Relaxed structures from a DFT study of an adatom of F on free-standing monolayer WS2 (2H) under 2% biaxial tension

They can include metastable forms and reference structures, such as a clean host or a free molecule. Learned potentials proposed many of the starting structures, and made any amorphous part.

A slab (FS72W36, charge +1), relaxed in HSE06:
109
Lattice="19.3326 0 0 -9.6663 16.7425 0 0 0 19" pbc="T T F"
S 0.01 1.887 7.273
S 3.227 1.87 7.279
S 6.446 1.869 7.272
S 9.665 1.869 7.272
S 12.884 1.87 7.279
S 16.1 1.887 7.273
S -1.611 4.661 7.278
S 1.615 4.666 7.273
S 4.836 4.658 7.272
S 8.055 4.657 7.272
S 11.275 4.658 7.272
S 14.495 4.665 7.273
S -3.222 7.449 7.272
S 0 7.449 7.272
S 3.222 7.447 7.272
S 6.445 7.445 7.271
S 9.666 7.445 7.271
S 12.888 7.447 7.272
S -4.831 10.237 7.271
S -1.611 10.238 7.272
S 1.61 10.237 7.271
S 4.828 10.23 7.272
S 8.055 10.233 7.277
S 11.282 10.23 7.272
S -6.44 13.027 7.277
S -3.22 13.028 7.271
S -0.002 13.028 7.271
S 3.218 13.027 7.277
S 6.432 13.01 7.272
S 9.679 13.01 7.272
S -8.033 15.818 7.273
S -4.824 15.819 7.273
S -1.611 15.82 7.272
S 1.602 15.819 7.273
S 4.811 15.818 7.273
S 8.055 15.82 7.33
W 0.064 0.044 8.818
W 3.237 0.004 8.815
W 6.448 0.009 8.811
W 9.662 0.009 8.811
W 12.873 0.004 8.815
W 16.047 0.044 8.818
W -1.611 2.801 8.816
W 1.616 2.812 8.815
W 4.839 2.8 8.812
W 8.055 2.798 8.81
W 11.272 2.8 8.812
W 14.495 2.812 8.815
W -3.226 5.593 8.812
W 0.004 5.593 8.812
W 3.226 5.59 8.811
W 6.445 5.587 8.81
W 9.666 5.587 8.81
W 12.884 5.59 8.811
W -4.833 8.378 8.81
W -1.611 8.378 8.81
W 1.611 8.378 8.81
W 4.833 8.374 8.81
W 8.055 8.372 8.811
W 11.277 8.374 8.81
W -6.441 11.163 8.811
W -3.222 11.168 8.809
W 0 11.168 8.809
W 3.219 11.163 8.811
W 6.434 11.157 8.814
W 9.677 11.157 8.814
W 8.055 13.885 8.817
W -8.051 13.957 8.815
W -4.827 13.959 8.811
W -1.611 13.958 8.81
W 1.605 13.959 8.811
W 4.829 13.957 8.815
S 8.055 15.819 10.148
S 6.448 1.869 10.35
S 9.663 1.869 10.35
S -1.611 4.666 10.349
S 4.837 4.66 10.35
S 8.055 4.658 10.348
S 11.274 4.66 10.35
S 3.222 7.448 10.349
S 6.444 7.444 10.349
S 9.666 7.444 10.349
S 12.888 7.448 10.349
S -3.222 7.452 10.349
S 0 7.452 10.349
S -4.83 10.237 10.349
S -1.611 10.239 10.347
S 1.608 10.237 10.349
S 8.055 10.228 10.349
S -6.436 13.024 10.348
S -3.219 13.027 10.349
S -0.003 13.027 10.349
S 3.214 13.024 10.348
S -1.611 15.819 10.349
S 0.013 1.898 10.36
S 3.232 1.872 10.351
S 12.879 1.872 10.351
S 16.097 1.898 10.36
S 1.617 4.67 10.352
S 14.494 4.67 10.352
S 4.825 10.227 10.351
S 11.285 10.227 10.351
S 6.424 13.002 10.359
S 9.687 13.002 10.359
S -8.022 15.815 10.359
S -4.819 15.818 10.352
S 1.597 15.818 10.352
S 4.8 15.815 10.359
F 8.055 15.819 11.729

A slab (FS72W36, net moment 1 μB), relaxed in HSE06:
109
Lattice="19.3326 0 0 -9.6663 16.7425 0 0 0 19" pbc="T T F"
S 0 1.871 7.111
S 3.222 1.872 7.109
S 6.444 1.869 7.109
S 9.667 1.869 7.109
S 12.889 1.869 7.109
S 16.111 1.872 7.109
S -1.611 4.662 7.109
S 1.611 4.662 7.109
S 4.833 4.661 7.108
S 8.055 4.659 7.107
S 11.278 4.659 7.108
S 14.5 4.661 7.108
S -3.221 7.453 7.11
S 0 7.453 7.11
S 3.222 7.453 7.11
S 6.442 7.45 7.109
S 9.666 7.45 7.109
S 12.891 7.45 7.109
S -4.834 10.243 7.114
S -1.611 10.243 7.112
S 1.611 10.243 7.112
S 4.834 10.243 7.114
S 8.053 10.24 7.112
S 11.279 10.24 7.112
S -6.446 13.032 7.12
S -3.223 13.032 7.114
S 0 13.032 7.113
S 3.223 13.032 7.114
S 6.446 13.032 7.12
S 9.666 13.036 7.119
S -8.056 15.823 7.114
S -4.834 15.82 7.113
S -1.611 15.821 7.111
S 1.612 15.821 7.111
S 4.835 15.82 7.113
S 8.057 15.823 7.114
W 3.222 0.015 8.648
W 6.444 0.01 8.648
W 9.666 0.01 8.647
W 12.889 0.01 8.648
W 16.111 0.015 8.648
W -1.611 2.803 8.647
W 1.611 2.803 8.646
W 4.834 2.801 8.645
W 8.055 2.8 8.645
W 11.278 2.8 8.645
W 14.499 2.801 8.646
W -3.222 5.592 8.646
W 0 5.592 8.646
W 3.222 5.592 8.646
W 6.444 5.59 8.645
W 9.666 5.589 8.645
W 12.889 5.59 8.645
W -4.833 8.38 8.648
W -1.611 8.382 8.648
W 1.611 8.382 8.648
W 4.833 8.38 8.648
W 8.053 8.377 8.646
W 11.28 8.377 8.646
W 0 11.172 8.65
W 9.666 11.162 8.646
W -1.611 13.962 8.65
W 1.611 13.962 8.65
W 0 0.014 8.651
W -6.444 11.171 8.654
W -3.221 11.172 8.651
W 3.222 11.172 8.651
W 6.444 11.171 8.654
W -8.053 13.97 8.662
W -4.833 13.961 8.653
W 4.833 13.961 8.653
W 8.054 13.97 8.662
S 0 1.875 10.185
S 3.223 1.875 10.184
S 6.444 1.871 10.183
S 9.666 1.871 10.183
S 12.888 1.871 10.183
S 16.11 1.875 10.184
S -1.611 4.663 10.184
S 1.611 4.663 10.183
S 4.833 4.661 10.182
S 8.055 4.66 10.182
S 11.277 4.66 10.182
S 14.5 4.661 10.183
S 6.443 7.447 10.184
S 9.666 7.447 10.182
S 12.89 7.447 10.184
S -3.222 7.45 10.185
S 0 7.451 10.184
S 3.222 7.45 10.184
S -4.831 10.239 10.188
S -1.61 10.241 10.187
S 1.611 10.241 10.187
S 4.832 10.239 10.187
S 8.051 10.232 10.187
S 11.281 10.232 10.187
S -6.438 13.029 10.194
S -3.22 13.032 10.188
S 0 13.032 10.187
S 3.22 13.032 10.188
S 6.438 13.029 10.194
S 9.667 13.057 10.166
S -8.05 15.837 10.19
S -4.833 15.825 10.187
S -1.611 15.824 10.185
S 1.611 15.824 10.186
S 4.834 15.825 10.187
S 8.05 15.837 10.19
F 9.667 13.727 11.893

A slab (FS72W36, net moment 1 μB), relaxed in HSE06:
109
Lattice="19.3326 0 0 -9.6663 16.7425 0 0 0 19" pbc="T T F"
S -0.006 1.862 7.119
S 3.214 1.863 7.112
S 6.437 1.864 7.108
S 9.66 1.864 7.107
S 12.882 1.864 7.108
S 16.105 1.866 7.111
S -1.615 4.652 7.113
S 1.605 4.653 7.113
S 4.827 4.654 7.11
S 8.048 4.655 7.108
S 11.271 4.655 7.107
S 14.494 4.656 7.108
S -3.226 7.444 7.109
S -0.004 7.443 7.111
S 3.217 7.444 7.112
S 6.438 7.445 7.11
S 9.66 7.445 7.108
S 12.884 7.445 7.107
S -4.837 10.234 7.108
S -1.615 10.234 7.109
S 1.607 10.234 7.111
S 4.828 10.235 7.113
S 8.048 10.237 7.112
S 11.274 10.234 7.108
S -6.449 13.025 7.11
S -3.226 13.024 7.108
S -0.004 13.024 7.109
S 3.219 13.025 7.113
S 6.44 13.026 7.119
S 9.662 13.026 7.114
S -8.061 15.814 7.114
S -4.837 15.814 7.108
S -1.617 15.815 7.107
S 1.604 15.814 7.108
S 4.826 15.814 7.111
S 8.053 15.813 7.119
W 3.221 0.001 8.647
W 6.44 0.003 8.644
W 9.66 0.003 8.644
W 12.878 0.003 8.645
W 16.096 0.008 8.646
W 4.828 2.793 8.647
W 8.049 2.794 8.644
W 11.27 2.794 8.644
W 14.491 2.798 8.645
W -0.005 5.584 8.65
W 3.217 5.584 8.649
W 6.438 5.584 8.646
W 9.66 5.584 8.644
W 12.882 5.585 8.644
W 16.105 5.585 8.647
W -1.616 8.374 8.647
W 1.606 8.374 8.649
W 4.828 8.374 8.649
W 8.05 8.375 8.647
W 11.273 8.374 8.644
W 14.495 8.374 8.645
W -3.226 11.164 8.645
W -0.005 11.164 8.647
W 3.216 11.164 8.65
W 9.665 11.162 8.647
W 12.885 11.163 8.646
W -4.836 13.954 8.646
W -1.616 13.955 8.645
W 1.605 13.955 8.647
W 0.003 0 8.661
W 1.605 2.794 8.652
W 17.715 2.794 8.653
W 6.438 11.165 8.652
W 8.056 13.949 8.661
W -8.058 13.953 8.651
W 4.827 13.955 8.653
S -0.005 1.87 10.193
S 3.219 1.861 10.185
S 6.44 1.863 10.182
S 9.66 1.864 10.181
S 12.88 1.865 10.181
S 16.099 1.871 10.186
S -1.618 4.657 10.187
S 1.606 4.656 10.187
S 4.829 4.653 10.184
S 8.05 4.653 10.182
S 11.271 4.654 10.181
S 14.492 4.657 10.183
S -3.228 7.445 10.183
S -0.006 7.445 10.186
S 3.217 7.444 10.186
S 6.44 7.443 10.184
S 9.662 7.444 10.182
S 12.883 7.444 10.182
S -4.837 10.234 10.183
S -1.616 10.234 10.184
S 1.605 10.234 10.186
S 4.826 10.233 10.187
S 8.053 10.233 10.186
S 11.276 10.232 10.183
S -6.445 13.022 10.185
S -3.226 13.024 10.183
S -0.006 13.025 10.183
S 3.213 13.025 10.187
S 6.433 13.021 10.193
S 9.671 13.013 10.189
S -8.045 15.813 10.189
S -4.834 15.814 10.183
S -1.616 15.815 10.182
S 1.602 15.816 10.183
S 4.818 15.817 10.186
S 8.072 15.802 10.165
F 8.648 15.463 11.893

A slab (FS72W36, charge -1), relaxed in HSE06:
109
Lattice="19.3326 0 0 -9.6663 16.7425 0 0 0 19" pbc="T T F"
S -0.01 1.844 7.125
S 3.221 1.843 7.127
S 6.444 1.847 7.131
S 9.667 1.847 7.131
S 12.89 1.843 7.127
S 16.12 1.844 7.125
S -1.611 4.636 7.134
S 1.605 4.642 7.127
S 4.831 4.639 7.129
S 8.055 4.639 7.13
S 11.279 4.639 7.129
S 14.506 4.642 7.127
S -3.22 7.431 7.135
S -0.002 7.431 7.135
S 3.22 7.432 7.131
S 6.443 7.432 7.131
S 9.668 7.432 7.131
S 12.891 7.432 7.131
S -4.832 10.222 7.135
S -1.611 10.222 7.137
S 1.61 10.222 7.135
S 4.831 10.223 7.132
S 8.055 10.224 7.129
S 11.279 10.223 7.132
S -6.443 13.014 7.135
S -3.222 13.011 7.137
S 0 13.011 7.137
S 3.221 13.014 7.135
S 6.439 13.016 7.127
S 9.671 13.016 7.127
S -8.059 15.804 7.135
S -4.834 15.8 7.135
S -1.611 15.8 7.135
S 1.612 15.8 7.135
S 4.837 15.804 7.135
S 8.055 15.813 7.126
W 1.6 2.774 8.654
W 4.83 2.778 8.664
W 8.055 2.778 8.667
W 11.281 2.778 8.664
W 14.511 2.774 8.654
W 17.722 2.769 8.676
W -0.002 5.568 8.669
W 3.219 5.569 8.664
W 6.443 5.57 8.666
W 9.668 5.57 8.666
W 12.892 5.569 8.664
W 16.113 5.568 8.669
W -1.611 8.361 8.672
W 1.61 8.36 8.67
W 4.832 8.362 8.668
W 8.055 8.362 8.666
W 11.279 8.362 8.668
W 14.501 8.36 8.67
W -3.222 11.151 8.673
W 0 11.151 8.673
W 3.222 11.153 8.671
W 6.444 11.155 8.665
W 9.666 11.155 8.665
W 12.889 11.153 8.67
W -4.833 13.942 8.673
W -1.611 13.941 8.673
W 1.611 13.942 8.673
W 4.834 13.945 8.669
W 11.277 13.945 8.669
W 8.055 13.954 8.654
W -6.447 16.731 8.669
W -3.223 16.731 8.67
W 0.001 16.731 8.67
W 3.225 16.731 8.669
W 6.453 16.738 8.676
W 9.657 16.738 8.676
S -0.013 1.843 10.221
S 16.123 1.843 10.22
S 3.209 1.852 10.2
S 6.441 1.851 10.204
S 9.67 1.851 10.204
S 12.901 1.852 10.2
S -1.611 4.633 10.208
S 1.606 4.628 10.2
S 4.83 4.638 10.2
S 8.055 4.64 10.202
S 11.281 4.638 10.2
S 14.504 4.628 10.2
S -3.222 7.427 10.207
S 0 7.427 10.207
S 3.221 7.427 10.204
S 6.444 7.431 10.202
S 9.666 7.431 10.202
S 12.889 7.427 10.204
S -4.834 10.22 10.208
S -1.611 10.22 10.21
S 1.612 10.22 10.208
S 4.836 10.224 10.204
S 8.055 10.225 10.201
S 11.275 10.224 10.204
S -6.447 13.013 10.208
S -3.222 13.012 10.21
S 0.001 13.012 10.21
S 3.225 13.013 10.208
S 6.452 13.022 10.2
S 9.658 13.022 10.2
S -8.061 15.806 10.208
S -4.836 15.804 10.207
S -1.611 15.803 10.208
S 1.614 15.804 10.207
S 4.839 15.806 10.208
S 8.055 15.816 10.22
F 17.723 0.93 11.875

A slab (FS72W36, charge +1), relaxed in rev-vdW-DF2:
109
Lattice="19.4202 0 0 -9.7101 16.8184 0 0 0 19" pbc="T T F"
S 0.009 1.887 7.232
S 3.242 1.871 7.238
S 6.476 1.871 7.232
S 9.708 1.871 7.231
S 12.942 1.871 7.237
S 16.175 1.887 7.232
S -1.618 4.676 7.238
S 1.623 4.679 7.234
S 4.858 4.673 7.232
S 8.092 4.672 7.231
S 11.326 4.673 7.231
S 14.561 4.679 7.234
S -3.237 7.477 7.234
S 0.001 7.477 7.234
S 3.237 7.475 7.233
S 6.474 7.472 7.232
S 9.709 7.472 7.232
S 12.947 7.475 7.233
S -4.854 10.277 7.234
S -1.618 10.278 7.235
S 1.617 10.276 7.234
S 4.851 10.27 7.235
S 8.092 10.272 7.238
S 11.333 10.27 7.235
S -6.469 13.078 7.239
S -3.235 13.08 7.234
S -0.002 13.08 7.234
S 3.233 13.078 7.239
S 6.462 13.064 7.233
S 9.722 13.063 7.233
S -8.071 15.882 7.233
S -4.846 15.884 7.234
S -1.618 15.884 7.233
S 1.61 15.884 7.234
S 4.835 15.882 7.232
S 8.092 15.884 7.275
W 0.06 0.034 8.794
W 6.478 0.003 8.788
W 9.706 0.003 8.788
W 16.124 0.034 8.793
W -1.618 2.808 8.792
W 1.624 2.817 8.791
W 4.861 2.806 8.788
W 8.092 2.804 8.787
W 11.323 2.806 8.788
W 14.56 2.817 8.79
W -3.24 5.611 8.789
W 0.004 5.611 8.79
W 3.242 5.608 8.788
W 6.475 5.605 8.787
W 9.709 5.605 8.787
W 12.942 5.608 8.788
W -4.855 8.409 8.789
W -1.618 8.409 8.789
W 1.619 8.409 8.789
W 4.856 8.404 8.789
W 8.092 8.402 8.789
W 11.328 8.404 8.788
W -6.471 11.206 8.79
W -3.236 11.212 8.789
W 0 11.212 8.789
W 3.235 11.206 8.79
W 6.464 11.2 8.791
W 9.719 11.2 8.792
W 8.092 13.946 8.794
W -8.088 14.013 8.793
W -4.849 14.016 8.79
W -1.618 14.016 8.789
W 1.613 14.016 8.79
W 4.851 14.013 8.792
W -6.458 16.816 8.791
W 3.222 16.816 8.79
S 8.092 15.884 10.135
S 3.246 1.874 10.343
S 6.477 1.871 10.343
S 9.707 1.871 10.343
S 12.938 1.874 10.343
S -1.618 4.68 10.342
S 1.625 4.683 10.345
S 4.859 4.673 10.343
S 8.092 4.671 10.342
S 11.325 4.673 10.343
S 14.559 4.683 10.345
S -3.237 7.477 10.344
S 0 7.477 10.344
S 3.238 7.474 10.343
S 6.474 7.47 10.343
S 9.71 7.47 10.343
S 12.946 7.474 10.343
S -4.853 10.276 10.345
S -1.618 10.278 10.343
S 1.616 10.276 10.344
S 4.848 10.267 10.346
S 8.092 10.267 10.344
S 11.336 10.266 10.346
S -6.466 13.077 10.343
S -3.234 13.08 10.344
S -0.002 13.08 10.344
S 3.229 13.077 10.343
S -4.842 15.883 10.345
S -1.618 15.885 10.343
S 1.606 15.884 10.345
S 0.012 1.899 10.351
S 16.171 1.899 10.351
S 6.454 13.055 10.352
S 9.73 13.055 10.352
S -8.06 15.88 10.351
S 4.823 15.88 10.351
F 8.093 15.882 11.769

A slab (FS72W36, net moment 1 μB), relaxed in rev-vdW-DF2:
109
Lattice="19.4202 0 0 -9.7101 16.8184 0 0 0 19" pbc="T T F"
S -0.003 1.87 7.072
S 3.235 1.867 7.072
S 6.473 1.868 7.071
S 9.71 1.868 7.071
S 12.948 1.867 7.072
S 16.186 1.87 7.072
S -1.618 4.673 7.07
S 1.617 4.675 7.069
S 4.855 4.671 7.069
S 8.092 4.671 7.069
S 11.329 4.671 7.069
S 14.566 4.675 7.069
S -3.236 7.477 7.069
S -0.001 7.477 7.069
S 3.236 7.476 7.068
S 6.473 7.474 7.068
S 9.71 7.474 7.068
S 12.948 7.476 7.068
S -4.854 10.28 7.07
S -1.618 10.28 7.07
S 1.618 10.28 7.07
S 4.853 10.278 7.07
S 8.092 10.278 7.07
S 11.33 10.278 7.07
S -6.474 13.083 7.074
S -3.236 13.083 7.072
S 0 13.083 7.072
S 3.237 13.083 7.075
S 6.472 13.081 7.074
S 9.711 13.081 7.074
S -8.093 15.884 7.078
S -4.856 15.884 7.074
S -1.618 15.885 7.072
S 1.619 15.884 7.075
S 4.856 15.884 7.079
S 8.092 15.887 7.068
W -0.003 0.006 8.635
W 3.237 -0.001 8.628
W 6.474 0.001 8.626
W 9.71 0.001 8.626
W 12.947 -0.001 8.629
W 16.186 0.007 8.635
W -1.618 2.807 8.627
W 1.618 2.808 8.622
W 4.854 2.803 8.624
W 8.092 2.803 8.624
W 11.329 2.803 8.624
W 14.566 2.808 8.623
W -3.236 5.609 8.623
W 0 5.609 8.623
W 3.237 5.607 8.622
W 6.473 5.606 8.622
W 9.71 5.606 8.622
W 12.947 5.607 8.622
W -4.855 8.41 8.623
W -1.618 8.411 8.623
W 1.618 8.41 8.623
W 4.854 8.408 8.622
W 8.092 8.408 8.622
W 11.329 8.408 8.622
W -6.473 11.212 8.625
W -3.236 11.214 8.625
W 0 11.213 8.625
W 3.236 11.212 8.625
W 6.471 11.209 8.624
W 9.713 11.209 8.624
W -8.091 14.016 8.63
W -4.854 14.016 8.627
W -1.618 14.016 8.626
W 1.617 14.016 8.627
W 4.854 14.016 8.631
W 8.092 14.012 8.626
S 0.005 1.882 10.181
S 3.235 1.872 10.178
S 6.473 1.871 10.178
S 9.71 1.871 10.178
S 12.948 1.872 10.179
S 16.178 1.882 10.181
S -1.618 4.676 10.179
S 1.619 4.676 10.176
S 4.855 4.673 10.176
S 8.092 4.673 10.176
S 11.329 4.673 10.176
S 14.565 4.676 10.177
S -3.237 7.477 10.177
S 0 7.477 10.177
S 3.236 7.475 10.176
S 6.473 7.474 10.176
S 9.71 7.474 10.176
S 12.947 7.475 10.176
S -4.854 10.278 10.178
S -1.618 10.279 10.178
S 1.617 10.278 10.178
S 4.853 10.274 10.178
S 8.092 10.275 10.177
S 11.331 10.275 10.177
S -6.471 13.079 10.181
S -3.236 13.081 10.18
S -0.001 13.081 10.18
S 3.234 13.079 10.182
S 6.469 13.073 10.18
S 9.715 13.074 10.18
S -8.087 15.883 10.186
S -4.853 15.885 10.181
S -1.618 15.885 10.18
S 1.616 15.885 10.181
S 4.85 15.883 10.186
S 8.092 15.916 10.151
F 8.091 16.6 11.932

A slab (FS72W36, charge -1), relaxed in rev-vdW-DF2:
109
Lattice="19.4202 0 0 -9.7101 16.8184 0 0 0 19" pbc="T T F"
S 0 1.866 7.11
S 3.231 1.871 7.104
S 6.471 1.867 7.107
S 9.71 1.867 7.108
S 12.949 1.867 7.107
S 16.19 1.871 7.104
S -1.616 4.672 7.112
S 1.616 4.672 7.112
S 4.852 4.673 7.109
S 8.09 4.673 7.108
S 11.33 4.673 7.108
S 14.568 4.673 7.109
S -3.235 7.476 7.113
S 0 7.476 7.114
S 3.235 7.476 7.113
S 6.471 7.477 7.109
S 9.71 7.478 7.107
S 12.95 7.477 7.109
S -4.854 10.28 7.112
S -1.618 10.278 7.114
S 1.618 10.277 7.114
S 4.854 10.28 7.112
S 8.087 10.282 7.104
S 11.333 10.282 7.104
S -6.476 13.082 7.111
S -3.238 13.079 7.112
S 0 13.079 7.113
S 3.238 13.079 7.112
S 6.476 13.082 7.11
S 9.71 13.09 7.101
S -8.101 15.879 7.1
S -4.856 15.877 7.104
S -1.619 15.881 7.109
S 1.619 15.881 7.109
S 4.856 15.878 7.104
S 8.1 15.879 7.101
W 9.71 11.225 8.647
W -6.485 16.812 8.647
W 6.484 16.812 8.647
W -1.616 2.801 8.663
W 1.616 2.8 8.663
W 4.851 2.802 8.658
W 8.09 2.802 8.66
W 11.33 2.802 8.66
W 14.569 2.802 8.658
W -3.235 5.606 8.664
W 0 5.606 8.667
W 3.235 5.606 8.665
W 6.471 5.607 8.662
W 9.71 5.608 8.66
W 12.949 5.607 8.662
W -4.854 8.411 8.665
W -1.618 8.409 8.668
W 1.618 8.409 8.668
W 4.854 8.411 8.665
W 8.091 8.413 8.659
W 11.329 8.413 8.659
W -6.474 11.215 8.663
W -3.236 11.212 8.666
W 0 11.212 8.668
W 3.236 11.212 8.666
W 6.474 11.216 8.663
W -4.859 14.014 8.663
W -1.619 14.014 8.664
W 1.619 14.014 8.664
W 4.858 14.015 8.663
W 8.101 14.021 8.667
W 11.319 14.02 8.667
W -3.24 16.815 8.658
W 0 16.816 8.661
W 3.24 16.816 8.658
W 9.71 16.807 8.666
S 0 1.859 10.218
S 3.231 1.856 10.21
S 6.469 1.866 10.211
S 9.71 1.868 10.212
S 12.951 1.866 10.21
S 16.189 1.856 10.21
S -1.618 4.668 10.218
S 1.618 4.668 10.218
S 4.854 4.668 10.215
S 8.092 4.672 10.213
S 11.329 4.672 10.213
S 14.567 4.668 10.215
S -3.238 7.474 10.219
S 0 7.474 10.221
S 3.238 7.474 10.219
S 6.476 7.477 10.215
S 9.71 7.479 10.211
S 12.945 7.478 10.215
S -4.858 10.28 10.218
S -1.619 10.278 10.221
S 1.619 10.278 10.221
S 4.858 10.28 10.218
S 8.099 10.289 10.211
S 11.32 10.289 10.21
S -6.481 13.085 10.218
S -3.24 13.082 10.218
S 0 13.082 10.219
S 3.24 13.083 10.218
S 6.481 13.086 10.218
S 9.71 13.1 10.232
S -8.109 15.874 10.232
S -4.869 15.885 10.21
S -1.622 15.885 10.215
S 1.622 15.885 10.215
S 4.868 15.885 10.21
S 8.108 15.874 10.231
F 9.707 14.948 11.9
